First-principles data

compound; space group; system; method; remark; result
(10-10) WNi2 surface; P6/mmm; 3.5 Å film; DFT-PBEsol; -; surface energy 3.2 J/m^2
(100) Ga8Al3 surface; C2/m; 8.5 Å film; DFT-PBEsol; doubtful: the cells may differ in a second way, such as a distortion that only some of them made, so their differences needn't come from the stated change; electron work function 4.3 eV
Ca4S3; R-3m; -; SevenNet-0 (machine-learned potential); -; enthalpy of formation -1.8 eV/atom
La9Ga4; I4/m; (001) surface, 7.6 Å film; DFT-r2SCAN; -; electron work function 3.0 eV
rhombohedral Bi2Se3; -; Bi-site Na, 1 in 14; rVV10; -; substitutional energy 0.2 eV
VMo4Ge3; I4/mcm; -; PET-MAD-S 1.6 (machine-learned potential); -; "modulus of rigidity (Hill average) 115.2 GPa; Hill-averaged Young's modulus 290.0 GPa; second-order elastic constant C11 392.7 GPa; second-order elastic constant C12 131.2 GPa; second-order elastic constant C13 108.2 GPa; second-order elastic constant C33 332.1 GPa"
(010) Cu2SnTe3 surface; Imm2; 12.9 Å film; DFT (LDA); doubtful: it includes the strain energy of another functional's geometry; surface energy 0.4 J/m^2
BaLaNO; Pmc2_1; -; DFT-PBEsol; -; "calculated widest band gap in the vicinity of the Fermi level 1.137 eV; calculated highest occupied to lowest unoccupied eigenvalue gap 1.137 eV"
Na2LiAu3; P6_3/mmc; Na-site Ag, 1 in 12; DFT-r2SCAN; -; D(E) averaged from about 0.4 eV below to about 0.4 eV above EF 0.240 states/eV per atom
Fe3Ni; R-3m; -; r²SCAN+rVV10; -; total magnetic moment per atom 2.3 μ_B/atom
Sr2LaRh4Sb3; C222; Rh-site Ni (site 1 of 3), 1 in 12; DFT-HSE06; -; D(E) averaged from about 0.4 eV below to about 0.4 eV above EF 0.431 states/eV per atom
Hf5TiSi6; C2; -; LAK; doubtful: it includes the strain energy of another functional's geometry; enthalpy of formation -0.7 eV/atom